First-principles data

| compound | symmetry | system | theory | remark | result |
|---|---|---|---|---|---|
| GaP | - | vacancy–Te defect pair (V_Ga–Te_P), charge +1, spin 3/2, about C3v symmetry, nucleus: Te with 3 Ga at 2.68 Å, part of the defect, 3.52 Å from the atom with the most spin | PBEsol on HSE06 geometries | the ground state is unsure; not a gapped ground state in this method | ∫(ρ↑ − ρ↓) dV over the atom's Voronoi cell 0.174 electrons |
| baddeleyite-type HfO2 | - | N–Ta defect pair (N_i–Ta_Hf), charge +1, spin 1/2, about C1 symmetry, nucleus: Hf with 6 O at 2.03 to 2.24 Å and 1 N at 2.20 Å, 2.2 Å from the atom with the most spin | DD-PBE0 on HSE06 geometries | this charge is never the stable one | ∫(ρ↑ − ρ↓) dV over the atom's Voronoi cell 0.002 electrons |
| zinc-blende InP | F-43m | O on P's site next to interstitial H, charge +1, spin 1/2, about C3v symmetry, nucleus: P with 4 In at 2.54 to 2.56 Å, 3.98 Å from the atom with the most spin, mean of 3 alike | r2SCAN on HSE06 geometries | this charge is never the stable one | ∫(ρ↑ − ρ↓) dV over the atom's Voronoi cell 0.059 electrons |
| GaAs | - | vacancy–Ga defect pair (V_As–Ga_As), charge +2, spin 1/2, about Cs symmetry, nucleus: Ga with 1 Ga at 2.35 Å and 2 As at 2.43 to 2.44 Å, 2.35 Å from the atom with the most spin | r2SCAN on HSE06 geometries | probably depends on the cell's size | ∫(ρ↑ − ρ↓) dV over the atom's Voronoi cell -0.003 electrons |
| HfSiO4 | No. 141 | Si–B defect pair (Si_Hf–B_Si), charge 0, spin 1/2, about C1 symmetry, nucleus: Si with 5 O at 1.68 to 1.86 Å, part of the defect, 1.68 Å from the atom with the most spin | r2SCAN on HSE06 geometries | a lower, rearranged state exists | ∫(ρ↑ − ρ↓) dV over the atom's Voronoi cell -0.007 electrons |
| 4H-SiC | No. 186 | vanadium substituting for Si next to a Si antisite on the C site, 4H polytype, charge -1, spin 1, on the quasi-cubic site of C and the quasi-cubic site of Si, about C3v symmetry, nucleus: Si with 4 C at 1.83 to 1.94 Å and 1 V at 2.64 Å, 2.64 Å from the atom with the most spin, mean of 3 alike | PBEsol on HSE06 geometries | - | ∫(ρ↑ − ρ↓) dV over the atom's Voronoi cell 0.038 electrons |
| Si | - | S–S defect pair (S_Si–S_Si), charge +1, spin 1/2, about D3d symmetry, nucleus: Si with 4 Si at 2.35 to 2.37 Å, 3.8 Å from the atom with the most spin, mean of 12 alike | DD-PBE0 on HSE06 geometries | probably depends on the cell's size; sensitive to the k-mesh | ∫(ρ↑ − ρ↓) dV over the atom's Voronoi cell 0.009 electrons |
| rutile SnO2 | - | Zn–Nb defect pair (Zn_Sn–Nb_Sn), charge +1, spin 1, about C1 symmetry, nucleus: Sn with 6 O at 2.02 to 2.20 Å, 4.93 Å from the atom with the most spin | PBEsol on HSE06 geometries | not a gapped ground state in this method | ∫(ρ↑ − ρ↓) dV over the atom's Voronoi cell -0.006 electrons |
| ordered Hf0.5Zr0.5O2 | No. 7 | La–F defect pair (La_Hf–F_O), polar orthorhombic phase, Hf and Zr in alternate (001) planes, charge -1, spin 1/2, on the O site with 1 Hf and 2 Zr at a mean 2.11 Å, about C1 symmetry, nucleus: F with 2 Zr at 2.16 to 2.19 Å and 1 La at 2.44 Å, part of the defect, 2.16 Å from the atom with the most spin | PBEsol on HSE06 geometries | - | ∫(ρ↑ − ρ↓) dV over the atom's Voronoi cell 0.012 electrons |
| diamond (C) | - | substitutional Hg atom, charge -1, spin 1/2, about C3v symmetry, nucleus: Hg with 4 C at 1.92 to 1.96 Å, part of the defect, 1.96 Å from the atom with the most spin | HSE | - | ∫(ρ↑ − ρ↓) dV over the atom's Voronoi cell 0.156 electrons; s-orbital spin population in the atom's PAW sphere -0.007 electrons; PAW-sphere p spin population of the atom 0.128 electrons; d-projected spin magnetization within the atom's PAW sphere 0.088 electrons |
| AlN | - | Ni substituting for Al, charge 0, spin 3/2, about C3v symmetry, nucleus: Ni with 4 N at 1.93 to 1.95 Å, part of the defect and with the most spin | r2SCAN on HSE06 geometries | - | ∫(ρ↑ − ρ↓) dV over the atom's Voronoi cell 1.857 electrons |
| GaN | - | Cd–Cd defect pair (Cd_Ga–Cd_Ga), charge +1, spin 3/2, about C1 symmetry, nucleus: Cd with 4 N at 2.12 to 2.23 Å, part of the defect, 2.17 Å from the atom with the most spin | HSE | - | ∫(ρ↑ − ρ↓) dV over the atom's Voronoi cell 0.066 electrons; s-orbital spin population in the atom's PAW sphere -0.029 electrons; PAW-sphere p spin population of the atom 0.041 electrons; d-projected spin magnetization within the atom's PAW sphere 0.070 electrons; Nf↑ − Nf↓ in the atom's PAW sphere 0.006 electrons |
| diamond-cubic Ge | Fd-3m | vacancy of Ge next to interstitial F, at the measured lattice, charge 0, spin 1/2, about Cs symmetry, nucleus: Ge with 3 Ge at 2.46 to 2.57 Å and 1 F at 2.82 Å, 3.75 Å from the atom with the most spin, mean of 2 alike | DD-PBE0 on HSE06 geometries | sensitive to the k-mesh | ∫(ρ↑ − ρ↓) dV over the atom's Voronoi cell 0.016 electrons |
| monoclinic ZrO2 | - | H–Al defect pair (H_i–Al_Zr), charge -1, spin 1/2, about C1 symmetry, nucleus: Zr with 7 O at 2.08 to 2.25 Å, 3.31 Å from the atom with the most spin | r2SCAN on HSE06 geometries | this charge is never the stable one | ∫(ρ↑ − ρ↓) dV over the atom's Voronoi cell 0.121 electrons |
| quartz (SiO2) | No. 154 | Cu–Mg defect pair (Cu_i–Mg_Si), charge +2, spin 3/2, about C1 symmetry, nucleus: Cu with 3 O at 1.85 to 1.94 Å, part of the defect, 3.95 Å from the atom with the most spin | r2SCAN on HSE06 geometries | - | ∫(ρ↑ − ρ↓) dV over the atom's Voronoi cell 0.693 electrons |
| rutile TiO2 | P42/mnm | Ir on Ti's site, charge +2, spin 3/2, about D2h symmetry, nucleus: Ti with 6 O at 1.93 to 2.06 Å, 3.63 Å from the atom with the most spin, mean of 4 alike | r2SCAN on HSE06 geometries | - | ∫(ρ↑ − ρ↓) dV over the atom's Voronoi cell 0.003 electrons |